First-principles data

We ran r2SCAN on hexagonal titanium chromium phosphide TiCrP (space group P-62m, no. 189) and found that its rms atomic displacement of titanium per Cartesian direction at 298 K is 0.062 Å, its rms atomic displacement of chromium per Cartesian direction at 298 K is 0.055 Å and its rms atomic displacement of phosphorus per Cartesian direction at 298 K is 0.058 Å.

When NaCl-type TmN is calculated with r2SCAN, the rms atomic displacement of thulium per Cartesian direction at 298 K is 0.056 Å and the rms atomic displacement of nitrogen per Cartesian direction at 298 K is 0.066 Å.

We ran r2SCAN on SrZn2 (space group Imma) and found that its rms atomic displacement of strontium per Cartesian direction at 298 K is 0.119 Å and its rms atomic displacement of zinc per Cartesian direction at 298 K is 0.126 Å.

We ran r2SCAN on tetragonal HfSiS (space group P4/nmm, no. 129) and found that its rms atomic displacement of hafnium per Cartesian direction at 298 K is 0.056 Å, its rms atomic displacement of silicon per Cartesian direction at 298 K is 0.064 Å and its rms atomic displacement of sulfur per Cartesian direction at 298 K is 0.065 Å.

When monoclinic barium palladium sulfide BaPd₂S₄ (space group P2₁/m, no. 11) is calculated with r2SCAN, the rms atomic displacement of barium per Cartesian direction at 298 K is 0.117 Å, the rms atomic displacement of palladium per Cartesian direction at 298 K is 0.092 Å and the rms atomic displacement of sulfur per Cartesian direction at 298 K is 0.101 Å.

When inverse weberite MnGaF₅·2H₂O is calculated with r2SCAN+U, the rms atomic displacement of manganese per Cartesian direction at 298 K is 0.100 Å, the rms atomic displacement of gallium per Cartesian direction at 298 K is 0.082 Å, the rms atomic displacement of oxygen per Cartesian direction at 298 K is 0.160 Å, the rms atomic displacement of hydrogen per Cartesian direction at 298 K is 0.194 Å and the rms atomic displacement of fluorine per Cartesian direction at 298 K is 0.124 Å.

When TbInO3 (space group P63cm) is calculated with r2SCAN, the rms atomic displacement of terbium per Cartesian direction at 298 K is 0.064 Å, the rms atomic displacement of indium per Cartesian direction at 298 K is 0.065 Å and the rms atomic displacement of oxygen per Cartesian direction at 298 K is 0.076 Å.

When monoclinic C₈H₈Br₂ (space group P2₁/c, no. 14) is calculated with r2SCAN+rVV10, the rms atomic displacement of carbon per Cartesian direction at 298 K is 0.160 Å, the rms atomic displacement of hydrogen per Cartesian direction at 298 K is 0.248 Å and the rms atomic displacement of bromine per Cartesian direction at 298 K is 0.186 Å.